Mo (110), bare, imidazole adsorbed, supercell area of 1.12 nm²
functional: r2SCAN+rVV10
nearest-neighbor distance from the molecule's N to surface Mo: 2.09 angstrom
nearest-neighbor distance from the molecule's C to surface Mo: 2.27 angstrom
max. Δd/d0 of the molecule's N-C bonds on adsorption: 9 %
Bader charge of the adsorbate: -1.00 e